crystal & symmetry & system & method & remark & result \\
\hline
polar orthorhombic (Pca21) ZrO2 with Al on 3.12% of the cation sites and V on 3.12% of the cation sites & - & zero stress, single Zr30AlVO64 SQS, lowest-energy unconstrained switching path found, 32 f.u. reversed & HSE06 on r²SCAN+rVV10 geometries & not checked against measurements & barrier height for polarization switching 7.5 meV per formula unit \\
non-crystalline In–Ga–Zn oxide with [In]:[Ga]:[Zn] = 3:2:1 & - & O atom (bonded to 3 In; 3.71 Å from the defect) at an O vacancy holding one H (charge -1; as H on metal; the missing O was bonded to 1 In, 1 Ga and 2 Zn; nearest metals Ga at 1.8 Å, Zn at 1.8 Å, In at 2.4 Å, Zn at 2.4 Å and Ga at 2.6 Å) & HSE06 on r²SCAN geometries & such values missed their lab check; a learned potential made the glass; it may ionize in a larger cell; metals trap two of the electrons, and in HSE06 such forms are almost never as stable as charge +1 & ¹⁷O quadrupolar coupling constant C_Q 5.63 MHz \\
diamond cubic silicon & Fd-3m & silicon-gold pair (Si_i–Au_Si), net spin moment: 1 μB for charge 0, 0 μB for charge -1, metastable defect configuration for charge -1 & HISS & it has rearranged away from the named sites; one charge is never the lowest (negative U); such values missed their lab check & FWHM at 0 K of the luminescence from hole capture by a centre of charge -1 0.04 eV \\
zircon-type hafnium silicate & - & yttrium-nitrogen pair (Y_Hf–N_O), charge 0, Cs symmetry, local vibrational mode: the only one, mainly a stretch of Si-N, in a phonon gap & r2SCAN meta-GGA & - & KE(defect N)/KE(mode) 0.74; kinetic energy fraction of the mode localized on a Si neighbor at 1.75 Å from the defect N 0.20; polar angle θ of the displacement relative to c (defect N) 60 degrees \\
bare (110) surface of rutile TiO2 & - & C atom (in C5HF6O2; bonded to 3 F and C; one of 2 alike) of reacted hexafluoroacetylacetone (enol) (split into C5HF6O2 (on Ti) and H (on O)), adsorbed at a surface density of 0.87 × 10¹⁴ per cm² & r²SCAN ΔSCF on r²SCAN+rVV10 geometries & not checked against measurements; other products may be lower & ΔBE(C 1s) relative to the C bonded to 3 F and C in gaseous hfacH, average of 2 such atoms -1.05 eV; initial-state part of the C 1s shift (relative to C bonded to 3 F and C in gaseous Hhfac, a mean over 2 such atoms) 0.24 eV; final-state (screening) part of the C 1s shift (relative to C bonded to 3 F and C in gaseous Hhfac, a mean over 2 such atoms) -1.29 eV \\
bare (0001) β-Si3N4 & - & Si atom (bonded to 4 F, and to N of the surface) of intact adsorbed SiF4, adsorbed at a surface density of 0.67 × 10¹⁴ per cm² & PBEsol ΔSCF on r²SCAN+rVV10 geometries & not checked against measurements; the surface is metastable, as it has a lower form; partly dissociated, with a bond stretched by over 18%; at best metastable, as a reacted form is lower & Si 2p3/2 chemical shift referenced to the silicon atom bonded to 4 F in the free SiF4 molecule -1.11 eV \\
the aqueous cleavage of the Si-O bond of Si(OSiH3)(OH)2-OSiH3 (a cluster model of SiO2) by water & - & 2 further explicit waters, in pure water, associative path & ωB97M-V/C-PCM//B3LYP-D4 & this method missed its lab check & Gibbs energy of activation at 25 °C taken as the largest increase from the reactants or any preceding minimum 98.1 kJ mol⁻¹; per-bond log10 TST rate (rate in s⁻¹) in water alone at T = 25 °C -4.4 \\
clean copper (111) surface & - & reaction Ni(CO)4 → Ni(CO)3* + CO* (dissociative adsorption), 0.88 nm² supercell & RPBE//r²SCAN+rVV10 & not checked against measurements & E_ads of the unreacted molecule (negative = bound) 0.83 eV; energy of reaction, from isolated reactants to product 0.66 eV; energy of reaction from isolated reactants to product, at the best site identified 0.23 eV \\
a parallel bilayer of GaS sliding from AbbA BccB to AbbA CaaC stacking & - & at -4% biaxial strain, sites lettered from the bottom, anions in capitals & optB86b-vdW & not checked against measurements & strained lattice constant a (fixed at the isolated layer's value at this strain) 3.448 Å; change in the vacuum-to-vacuum electric potential difference, top minus bottom 33.7 mV; 2D switchable OOP polarization (half the absolute change in dipole moment per area) 0.149 pC/m; peak interlayer shear stress τ_max 266 MPa; 2D elastic stiffness constant C11 of the monolayer 112.5 N/m; 2D elastic stiffness constant C12 of the monolayer 33.0 N/m \\
adsorbed CH3CH(CH3)OH on Mo(110) with preadsorbed N(CH3)2 at 4.5 per nm² & - & supercell area of 1.12 nm² & optB88-vdW//rev-vdW-DF2 & the same calculation in rev-vdW-DF2 missed its lab check on clean surfaces; it binds differently on the clean surface & E_ads − E_ads(clean surface), positive if weaker 0.63 eV \\
α-aluminum oxide & R-3c & substitutional nickel on the aluminum site (Ni_Al), charge 0, spin 1/2, about C1 symmetry, nucleus: Al with 6 O at 1.84 to 1.98 Å, 3.49 Å from the atom with the most spin & r²SCAN on HSE06 geometries & - & e²qQ/h of ²⁷Al 2.27 MHz; Voronoi atomic spin population ρ 0.002 electrons \\
a shorted capacitor of polar (Pca21) Hf0.5Zr0.5O2 (001) on Ti-ended TiN(111) and under Ir(111) & - & 8 cation planes thick, ordered alloy, rock-salt TiN and fcc Ir strained to fit the film, abrupt single-domain model, polarization counted from cubic fluorite & r²SCAN+rVV10 & not checked against measurements & lower principal strain of the bottom electrode to fit the film (positive if tensile) 1.2 %; higher principal strain of the bottom electrode to fit the film (positive if tensile) 1.4 %; lower principal strain of the top electrode to fit the film (positive if tensile) -3.6 %; higher principal strain of the top electrode to fit the film (positive if tensile) 6.9 % \\
a-In-Ga-O (cation ratio In:Ga = 1:2) & - & O atom (bonded to 1 In and 2 Ga; to 2 In and 2 Ga without the defect; 3.74 Å from the defect) at an O vacancy (charge 0; the missing O was bonded to 2 In and 1 Ga; nearest metals In at 1.8 Å, Ga at 1.8 Å, In at 2.5 Å, Ga at 3.6 Å and Ga at 3.6 Å) & HSE06 on r²SCAN geometries & such values missed their lab check; a learned potential made the glass & ¹⁷O quadrupolar coupling constant C_Q 3.61 MHz \\
amorphous InGaZnO4 surface at a coverage of 6.9 OH per nm² & - & C atom (in C6H17HfN2O; bonded to 3 H and N; C-N 1.45 Å) of the adsorbed product of the step O-Hf(NEtMe)3* + H2O → O-Hf(NEtMe)2(OH)* + HNEtMe (earlier: Hf(NEtMe)4 binds at O-H and loses NEtMe as HNEtMe), adsorbed at a surface density of 0.86 × 10¹⁴ per cm² & HSE06 ΔSCF on r²SCAN+rVV10 geometries & its lab check passed, but had no case like this; one small patch, and a learned potential made the glass; the surface is metastable, as it has a lower form; the product may have lower forms & C 1s core-level binding energy (CLBE, from the surface's pre-adsorption vacuum level, aligned to one measured peak) 289.81 eV \\
gaseous SeMe(NHMe) & - & name: methyl(methylamido)selenium & binary-encounter-Bethe (BEB) theory on G0W0 levels//ωB97X-D3(BJ) & not checked against measurements & peak position of the electron-impact ionization cross section 68 eV \\
the second transition state in the aqueous cleavage of the Si-O bond of Si(OH)3-OAs(OH)2 (a cluster model of arsenic-doped oxide) by H3PO4 with H3O⁺ & - & 3 further explicit waters, etchant at 1 mol/L, its parts already together, associative path; at this point: Si-O breaks and 2 H transfers & B3LYP-D4/C-PCM & - & Si–O(leaving group) distance 1.835 Å; magnitude of the imaginary vibrational frequency 709 cm^-1 \\
the aqueous cleavage of the Si-Si bond of Si(OH)3-SiH2SiH3 (a cluster model of silicon) by F⁻ & - & 3 further explicit waters, etchant at 1 mol/L, associative path & PBE0-D3(BJ)/SMD//B3LYP-D4 & this method missed its lab check & Gibbs free energy of the reactant complex relative to the separated reactants at 25 °C 7.2 kJ mol⁻¹; relative Gibbs energy of TS1 (Si-F formation, 25 °C, separated reactants taken as zero) 43.9 kJ mol⁻¹; Gibbs free energy at 25 °C of adduct intermediate Int1 referenced to the infinitely separated reactants 26.1 kJ mol⁻¹; free energy of the second transition state (Si–Si bond breaking) with respect to the isolated reactants at 25 °C 40.3 kJ mol⁻¹; Gibbs free energy of the second intermediate (bond cleaved, new group on the central atom) relative to the separated reactants at 25 °C 12.4 kJ mol⁻¹; relative Gibbs energy of the third transition state (hydrogen transfer, 25 °C, separated reactants = 0) 19.4 kJ mol⁻¹ \\
non-crystalline In–Ga–Zn oxide with [In]:[Ga]:[Zn] = 5:1:6 & - & Zn atom (bonded to 4 O at 1.91 to 2.12 Å), quenched sample no. 7, free of defects & HSE06 on r²SCAN geometries & such values missed their lab check; a learned potential made the glass & zinc-67 quadrupolar coupling C_Q 42.6 MHz \\
Cl impurity at the coincidence interface of (111)-oriented Cu and (110)-oriented W & - & Γ = 1/1.11 atoms/nm², 10:8 interface supercell, twisted by 5.3°, W lattice strained -0.3% and -2.3% & r2SCAN meta-GGA & not checked against measurements; an idealized interface, with no sites tried inside the W; the conductor would break within itself first & ΔE_seg (free surface) for a solute moving from a bulk Cu substitutional site onto the Cu fracture surface, negative if bound -3.83 eV \\
CHCC(ads) → CCC(ads) + H(ads) on Al/Cu-terminated θ-CuAl2(101) & - & - & rev-vdW-DF2 & the surface itself rearranges & breaking C-H bond distance at the TS 1.69 Å; ν_imag of the transition state (magnitude, slab frozen) 1130 cm^-1; q_Bader(ads) at the TS -2.91 e; ZPE(TS) − ZPE(reactant state) -0.15 eV \\
MoN (molybdenum mononitride) & Pnma & substitutional gallium on the nitrogen site (Ga_N) & r2SCAN meta-GGA & not checked against measurements; the perfect host can distort, which makes this less sure & solution energy of Ga relative to bulk Ga and N2 5.64 eV \\
InGaZnO4 (R3m) with V on 11.1% of the Ga sites (1.4×10²¹ cm⁻³) & - & crystal with Ga and Zn in separate layers, periodic array of neutral dopants, at the undoped r2SCAN lattice, site symmetry m, no spin-orbit coupling & HSE06 on r²SCAN geometries & not checked against measurements; another form is close in energy, and other methods may prefer it & theoretical mean energy of the majority-spin V d level in the gap above the valence band edge 1.51 eV; theoretical bottom of the majority-spin V d level in the gap, above the valence band edge 1.48 eV; theoretical E_top of the majority-spin V d gap level − E_VBM 1.53 eV; occupancy of the majority-spin in-gap V d level 100 %; share on V of the majority-spin V d level in the gap 76 % \\
gas-phase oxygen atom transfer reaction RhCl(PF3)2 + N2O → RhOCl(PF3)2 + N2 & - & - & ωB97M-V//ωB97X-D3(BJ) & this method missed its lab check on activation energies; spin-contaminated; a lower saddle may exist; a far lower saddle may exist & enthalpy of activation at 298 K (singlet pathway, from separated reactants) 142.1 kJ mol⁻¹ \\
non-crystalline In–Ga–Zn oxide with [In]:[Ga]:[Zn] = 1:3:2 & - & O atom (bonded to 1 Ga and 2 Zn; 3.21 Å from the defect) at an O vacancy (charge +2; the missing O was bonded to 3 Ga; nearest metals Ga at 1.9 Å, Ga at 2.1 Å, Ga at 2.4 Å, Ga at 3.3 Å and Ga at 3.3 Å) & r2SCAN meta-GGA & not checked against measurements; a learned potential made the glass; includes a lasting rearrangement of the glass; without the cell's charged background, about 0.2 eV higher per unit of positive charge; with the core hole its sign may differ & initial-state O 1s core-level shift (CLS) from the mean O binding energy in the defect-free film -0.23 eV; defect-induced initial-state shift in the O 1s binding energy of the same atom 0.03 eV \\
SiO2(101) (α-cristobalite, 4.9 single silanols/nm²) & - & reaction O-Ge(OEt)3* + Se(SiMe3)2 → O-Ge(OEt)2(Se(SiMe3))* + SiMe3(OEt) (ligand swap with a co-reactant; following O-H* + Ge(OEt)4 → O-Ge(OEt)3* + EtOH; the grafted Ge is bonded to one O of the surface), cell area 1.63 nm² & r²SCAN+rVV10 & - & saddle-point distance R(Ge···Se) of the bond formed in the reaction 2.47 Å; saddle-point distance R(Si···O) of the bond formed in the reaction 1.93 Å; TS bond length of the scissile Se-Si bond 2.66 Å; TS bond length of the scissile Ge-O bond 1.98 Å \\
the reaction Ni(CO)4* → Ni(CO)3* + CO* on Al/Ni-terminated NiAl(110) precovered with 6.4 CO per nm² & - & 0.94 nm² cell & RPBE//rev-vdW-DF2 & the clean surface was searched harder than the layer; it binds differently on the clean surface; the clean surface's value is doubtful & change in transition-state energy from the clean surface, with both energies relative to the gas 2.49 eV \\
bare cubic TaN(100), distorted & - & C atom (bonded to H and 2 C; C-C 1.37 to 1.46 Å) of intact adsorbed Pt(MeCp)Me3, coverage 0.65 per nm² & PBEsol ΔSCF on r²SCAN+rVV10 geometries & its lab check passed, but had no case like this; the thin slab distorts; the surface is metastable, as it has a lower form; partly dissociated, with a bond stretched by over 18%; the slab is probably too thin, so it may be 0.4 eV off & C 1s core-level binding energy relative to E_F (calibrated against one experimental peak) 284.32 eV \\
monoclinic ZrO2 & P21/c & Rh on Zr's site, charge 0, spin 1/2, about C1 symmetry, nucleus: O with 1 Rh at 1.90 Å and 2 Zr at 2.10 to 2.19 Å, 1.9 Å from the atom with the most spin & PBEsol on HSE06 geometries & - & Fermi contact hyperfine coupling a_iso of ¹⁷O -6.67 MHz; anisotropic ¹⁷O hyperfine coupling constant b (A∥ = a + 2b) -22.4 MHz; ¹⁷O NQCC -4.76 MHz; Voronoi atomic spin population ρ 0.147 electrons \\
bixbyite indium(III) oxide & Ia-3 & nitrogen-aluminum pair (N_O–Al_In), charge 0, spin 1/2, on the In site with 6 O at a mean 2.18 Å, about C1 symmetry, nucleus: Al with 5 O at 1.96 to 2.02 Å and 1 N at 2.01 Å, part of the defect, 2.01 Å from the atom with the most spin & HSE06 hybrid DFT & the isotropic part lacks core polarization & ²⁷Al isotropic hyperfine coupling constant -26.6 MHz; ²⁷Al anisotropic hyperfine constant b (A∥ = a + 2b) 0.60 MHz \\
Ni3Si & Pm-3m & dissolved Nb, rich limits set by the pure elements or spontaneous vacancies, ignoring other compounds & r2SCAN meta-GGA & this method missed its lab check; this route is in doubt & Q (V_Ni mechanism, equilibrium, Ni-rich, from the most stable site) 4.18 eV; Si-rich equilibrium activation enthalpy of diffusion via V_Ni, with its most stable site as the zero of energy 1.70 eV \\
the reaction HCOOH* → CHOH* + O* on Rh(111) precovered with 3.0 PF3 per nm² & - & 1.01 nm² cell & r²SCAN+rVV10//rev-vdW-DF2 & the same calculation in rev-vdW-DF2 missed its lab check on clean surfaces' barriers; the barrier may be too high, as the path starts above the reactants' lowest state; the slab's lower magnetic state isn't used & barrier height from the adsorbed reactant to the transition state 1.04 eV \\
S adatom on clean wz-ZnO(10-10), single-adatom limit & - & - & HSE06+D3(BJ)//r²SCAN+rVV10 & not checked against measurements & atomic adsorption energy with respect to the isolated atom (negative means binding) -2.564 eV \\